O dangling bond (backed by three Hf) with F in place of the O near the interface of amorphous HfO2 on monolayer MoS2, 1.5 Å into the amorphous HfO2 from interface 2 / r²SCAN+rVV10 (remark: one site in one model; not checked against measurements) / passivation reaction energy (negative if exothermic) exchanging atoms with F2 molecules and O2 molecules (Fermi level at mid-gap of monolayer MoS2): -2.69 eV